First-principles data

[transition-state theory on r²SCAN+rVV10] amorphous phase of GeO₂, one HF molecule, at one cell's bottleneck, in a ring of 9 Ge and 9 O atoms, centred 2.08 Å from the nearest atom of the undisturbed glass, closest contact H to O 2.19 Å (remark: not checked against measurements; a learned potential made the glass; may hold only below about 10^1 Pa; uncertain by an order of magnitude or more; a real film may be far more permeable): log10 of the permeability in mol/(m s Pa) (that cell's, dilute gas, 25 °C) = -11.3
[transition-state theory on r²SCAN+rVV10] amorphous Sc2O3, one N2 molecule, at one cell's bottleneck, in a ring of 4 Sc and 4 O atoms, centred 1.6 Å from the nearest atom of the undisturbed glass, closest contact N to O 2.10 Å (remark: not checked against measurements; a learned potential made the glass; bonds of the glass change; for the intact gas, which may also react with the glass; a lower path may be missing; uncertain by an order of magnitude or more; a real film may be far more permeable): log10 of the permeability in mol/(m s Pa) (that cell's, dilute gas, 25 °C) = -109.1, log10 of the permeability in mol/(m s Pa) (that cell's, dilute gas, 200 °C) = -74.7, log10 of the permeability in mol/(m s Pa) (that cell's, dilute gas, 400 °C) = -57.2
[transition-state theory on rev-vdW-DF2 on r²SCAN+rVV10 geometries] non-crystalline SiOₓ of composition x = 1.5 (Si₄₄O₆₆ cell), one triplet O2 molecule (remark: not checked against measurements; the glass is a bond-switching model; the search can miss sites where the gas takes an electron or reacts; uncertain by an order of magnitude or more; a real film may be far more permeable): log10 of the permeability in mol/(m s Pa) (dilute gas, 25 °C, median over 5 cells) = -28.2, log10 of the permeability in mol/(m s Pa) (dilute gas, 200 °C, median over 5 cells) = -23.4, log10 of the permeability in mol/(m s Pa) (dilute gas, 400 °C, median over 5 cells) = -20.9, log10 of the permeability in mol/(m s Pa) (dilute gas, 900 °C, median over 5 cells) = -18.2